Within r2SCAN + harmonic transition-state theory, an O vacancy near the interface of SiO2 on both polar faces of 4H-SiC (0.4 Å into the amorphous SiO2 from interface 2, the C face, (000-1), of 4H-SiC against SiO2, total charge +1, reaction: among the atoms of Si-H-C, a step that breaks C-H and forms C-Si and O-H) (remark: one path at one site in one model; a more direct path may be much lower; more than one step, with one saddle converged; the products have a lower arrangement; only H's modes are counted; no tunnelling; not checked against measurements) is found to have a ratio of reverse rate constants for H and D, k_r(H)/k_r(D), at 125 °C of 4.2 and a ratio of reverse rate constants for H and D, k_r(H)/k_r(D), at 400 °C of 2.4.

near-interfacial V_O in an amorphous HfO2/In2O3 bilayer, both layers amorphous (0.6 Å into the amorphous In2O3 from interface 1, total charge +1, reaction: H in the O vacancy → the vacancy + H on a nearby anion) was studied in r2SCAN + harmonic transition-state theory (remark: one path at one site in one model; the products have a lower arrangement; only H's modes are counted; no tunnelling; not checked against measurements), where its ratio of reverse rate constants for H and D, k_r(H)/k_r(D), at 125 °C equals 5.5 and its ratio of reverse rate constants for H and D, k_r(H)/k_r(D), at 400 °C equals 2.9.

Within r2SCAN + harmonic transition-state theory, AsGaIn≡As• near Al2O3 on As-terminated In0.5Ga0.5As(001) (1.3 Å into the In0.5Ga0.5As from interface 1, the upper As-terminated (001) face of In0.5Ga0.5As against Al2O3, total charge +1, reaction: As-H + H in a bond of the channel → bare As + H2) (remark: one path at one site in one model; the bonds that change differ from those named; a lower spin state wasn't relaxed; only H's modes are counted; no tunnelling; not checked against measurements) is found to have a ratio of reverse rate constants for H and D, k_r(H)/k_r(D), at 125 °C of 3.9 and a ratio of reverse rate constants for H and D, k_r(H)/k_r(D), at 400 °C of 2.7.

Within r2SCAN + harmonic transition-state theory, near-interfacial V_O in an amorphous Al2O3/InGa3Zn2O8 bilayer, both layers amorphous (2.6 Å into the amorphous InGa3Zn2O8 from interface 1, total charge +1, reaction: H in the O vacancy → the vacancy + H on a nearby anion) (remark: one path at one site in one model; the products have a lower arrangement; only H's modes are counted; no tunnelling; not checked against measurements) is found to have a ratio of reverse rate constants for H and D, k_r(H)/k_r(D), at 125 °C of 5.2 and a ratio of reverse rate constants for H and D, k_r(H)/k_r(D), at 400 °C of 2.7.

a regular O atom near the interface of amorphous Al2O3 on amorphous InGaZnO4 (2.5 Å into the amorphous InGaZnO4 from interface 2, total charge +1, reaction: O-H → H on another O, sought towards the channel's middle) was studied in r2SCAN + harmonic transition-state theory (remark: one path at one site in one model; only H's modes are counted; no tunnelling; not checked against measurements), where its ratio of reverse rate constants for H and D, k_r(H)/k_r(D), at 125 °C equals 3.9 and its ratio of reverse rate constants for H and D, k_r(H)/k_r(D), at 400 °C equals 2.4.

A Si dangling bond (backed by three Si, a model of the Pb1 centre) near the interface of Si(001)/SiO2 interface (0.6 Å into the Si from interface 2, total charge +1, reaction: Si-H → bare Si + H in a nearby bond) was studied in r2SCAN + harmonic transition-state theory (remark: one path at one site in one model; only H's modes are counted; no tunnelling; the same calculation in HSE06 missed its lab check), where its ratio of reverse rate constants for H and D, k_r(H)/k_r(D), at 125 °C equals 1.9 and its ratio of reverse rate constants for H and D, k_r(H)/k_r(D), at 400 °C equals 1.6.